| Formula | Space group | Case | experimental value | Theory | Remark | Result |
|---|---|---|---|---|---|---|
| ScInAl6N8 | No. 8 | - | - | DFT-PBEsol | - | average distance between In and its 4 nearest neighbours 2.103 Å; average distance between Sc and its 4 nearest neighbours 2.043 Å |
| AlGaSb2 | P-4m2 | - | - | revPBE | - | calculated energy band gap 0.34 eV |
| CoNiSi4(11-20) | No. 166 | 7.5 Å slab | - | WC | doubtful: it includes the strain energy of another functional's geometry | surface energy σ 1.73 J m-2 |
| rock-salt ZrN | - | S_N, sublattice concentration 1/16 | - | PET-MAD-S 1.6 (machine-learned potential) | - | energy of substitution 2.08 eV |
| wurtzite CdS | P63mc | (11-20) surface, 8.4 Å film | - | DFT-PBE | - | nearest-neighbor distance averaged over all atoms 2.505 Å; film thickness (nucleus to nucleus) 6.603 Å; shortest interatomic distance 2.476 Å |
| HfSnS4 | No. 156 | Cl_S (site 1 of 4), sublattice concentration 1/16 | - | HSEsol | doubtful | cell spin magnetic moment 0.500 μB; largest atomic spin magnetic moment 0.068 μB |
| SnGe4Si | P3m1 | In substituting for Sn, 1 in 4 | - | DFT-PBEsol | doubtful | energy of substitution 0.21 eV |
| LaRh3B2 | No. 191 | neutral V_La, supercell size: 36 atoms | - | revPBE | - | electronic density of states near the Fermi level (within about 0.4 eV) 0.409 states/eV per atom |
| MnFePdNi(110) | No. 25 | 6.4 Å slab | - | DFT (LDA) | - | electronic density of states near the Fermi level (within about 0.2 eV) 0.916 states/eV per atom; spin polarization near E_F -64.67 %; largest atomic spin magnetic moment 3.785 μB |
| PdZnAl4 | No. 97 | - | - | PET-OMat-S (machine-learned potential) | - | softest optical mode frequency at q = 0 (negative if unstable) 79.91 cm^-1 |
| Ge3Si5 | No. 8 | - | - | DFT (r2SCAN) | - | calculated widest DOS gap near the Fermi level E_F 0.770 eV; calculated gap between the highest occupied and lowest unoccupied levels 0.770 eV |
| Sc2S3 | No. 12 | - | Sc2S3 (Fddd): band gap = 2.8 eV | DFT-PBEsol | - | calculated energy band gap 0.74 eV |
| SnSiGe2(11-20) | No. 160 | 6.3 Å thick hydrogen-passivated film | - | DFT-PBE | - | γ (relative to bulk and molecular H2) 0.247 J m-2 |
| Sc4COCl4 | No. 10 | two-dimensional crystal, 1L | - | SevenNet-l3i5 (machine-learned potential) | doubtful: it includes the strain energy of another functional's geometry | formation energy from the elements -1.99 eV/atom |
| Ga6Te2Se3S | - | two-dimensional crystal | - | MACE-MPA-0 (machine-learned potential) | - | alloy formation energy referenced to the corresponding Ga3TeSe2 and Ga3TeS2 sheets 2.125 meV per atom |
| WP | No. 109 | S_P, sublattice concentration 1/18 | - | revTPSS | - | electronic density of states near the Fermi level (within about 0.4 eV) 0.505 states/eV per atom |
| AlGaP2 | No. 115 | Se_P, sublattice concentration 1/16 | - | revPBE+D3(BJ) | doubtful: it includes the strain energy of another functional's geometry | energy of substitution 0.63 eV |
| Co4Pd3(100) | No. 12 | 15.6 Å slab | - | DFT-PBEsol | - | total magnetic moment per atom 1.17 μB per atom |
| rhombohedral Sb(11-20) | No. 166 | 10.9 Å slab | - | DFT-PBE | - | surface energy σ 0.37 J m-2 |
| SiC4 | R3m | neutral C vacancy (site 7 of 8), 40-atom cell | - | DFT (LDA) | doubtful | cell spin magnetic moment 0.375 μB; largest atomic spin magnetic moment 0.169 μB |
| GeSiCSn | R3m | (11-20) surface, 5.6 Å film | - | DFT-PBEsol | - | nearest-neighbor distance averaged over all atoms 2.053 Å; film thickness (nucleus to nucleus) 4.729 Å; shortest interatomic distance 1.778 Å |
| In12P6As3Bi2Sb | P1 | - | - | PET-OMat-S (machine-learned potential) | - | G_H 22.97 GPa; Young's modulus E in the Hill approximation 58.96 GPa; Γ-point frequency of the computational cell's topmost phonon branch 289.5 cm^-1; formation energy referenced to the Cm phases of In4P2AsSb and In4P2AsBi 0.453 meV per atom; Poisson's ratio ν_H in the Hill approximation 0.283; v_L (polycrystal) 3.769 km s⁻¹ |
| Ag3Cr3Se2STe3 | Cm | - | - | DFT (LDA) | - | total magnetic moment per atom 0.75 μB per atom |
| AlNbO4(100) | No. 65 | 9.5 Å slab | - | DFT (LDA) | - | film thickness (nucleus to nucleus) 8.797 Å; shortest interatomic distance 1.742 Å |